Calculated properties

formula, symmetry, system, method, remark, result
tetragonal ZrAuGe2, P4/mmm, -, DFT (PBEsol), -, ⟨v_F⟩ 6.205 10⁵ m/s; elastic constant C11 144.0 GPa; elastic constant C12 149.2 GPa; elastic constant C13 100.2 GPa; elastic constant C33 181.5 GPa; elastic constant C44 44.99 GPa
L12 Ni3Ge, -, -3% biaxial strain in the (111) plane, HSE06 hybrid DFT, -, ⟨v_F⟩ 2.036 10⁵ m/s; E_strained − E_unstrained 27.59 meV/atom; ⟨σ_∥⟩ (tension positive) -14.15 GPa
BaSr, P63/mmc, -, r2SCAN meta-GGA, doubtful, ⟨v_F⟩ 2.325 10⁵ m/s
tetragonal Y2CuIn, P4/mmm, -, BLYP, doubtful, ⟨v_F⟩ 2.926 10⁵ m/s
Hf2CuIr, Fm-3m, -, WC, doubtful, ⟨v_F⟩ 3.972 10⁵ m/s
orthorhombic titanium trialuminide (TiAl3), Pmmm, -, DFT (PBEsol), doubtful, ⟨v_F⟩ 3.811 10⁵ m/s
trigonal PdAuSn2, P-3m1, -, DFT (PBEsol), doubtful, ⟨v_F⟩ 9.378 10⁵ m/s
tetragonal CdAg, I41/amd, -, PBEsol+D3(BJ), doubtful, ⟨v_F⟩ 12.98 10⁵ m/s
orthorhombic YRhC2, Amm2, -2% uniaxial strain along [010], r2SCAN+D3(BJ)-ATM+SOC, doubtful, ⟨v_F⟩ 3.613 10⁵ m/s
cubic CuAg3, Pm-3m, -, DFT (PBEsol), doubtful, ⟨v_F⟩ 9.781 10⁵ m/s
hexagonal RhSn, P63/mmc, -, SCAN, doubtful, ⟨v_F⟩ 8.092 10⁵ m/s
Zn2InGa, P4/mmm, -, r2SCAN meta-GGA, doubtful, ⟨v_F⟩ 11.56 10⁵ m/s
L12 Ni3Pd, Pm-3m, -, r2SCAN meta-GGA, doubtful, ⟨v_F⟩ 2.696 10⁵ m/s
cubic RuPtGa2, Fm-3m, -, TM, doubtful, ⟨v_F⟩ 4.483 10⁵ m/s
Y2NiIn, P4/mmm, -, DFT (PBEsol), doubtful, ⟨v_F⟩ 4.121 10⁵ m/s
orthorhombic RhPt2Zn, Cmmm, -4.5% biaxial strain in the (001) plane, r2SCAN+SOC, -, ⟨v_F⟩ 4.521 10⁵ m/s; E_strained − E_unstrained 75.52 meV/atom; ⟨σ_∥⟩ (tension positive) -17.16 GPa
tetragonal Hf2MnRh, P4/mmm, -, DFT-LDA, doubtful, ⟨v_F⟩ 3.290 10⁵ m/s
rhombohedral Ca2AuB, R3m, on the lattice of Ca2IrB, mBEEF, doubtful, ⟨v_F⟩ 4.215 10⁵ m/s
trigonal PdCuSb2, P-3m1, -, r2SCAN+SOC, doubtful, ⟨v_F⟩ 7.106 10⁵ m/s
HfRu2Ti, P4/mmm, -, DFT-LDA, doubtful, ⟨v_F⟩ 7.038 10⁵ m/s
tetragonal ZrRuZn2, P4/mmm, on the lattice of ZrRuAu2, AM05, doubtful, ⟨v_F⟩ 4.291 10⁵ m/s
Ti3Sn, Pm-3m, -0.5% uniaxial strain along [111], DFT (PBEsol), doubtful, ⟨v_F⟩ 1.918 10⁵ m/s
In2CuAu, Amm2, -, r2SCAN meta-GGA, doubtful, ⟨v_F⟩ 10.69 10⁵ m/s
AgIn2Sn, Cm, -, r2SCAN meta-GGA, -, ⟨v_F⟩ 9.822 10⁵ m/s; direction-averaged Drude plasma frequency 8.696 eV; direction-averaged ρλ 8.499 10⁻¹⁶ Ω m²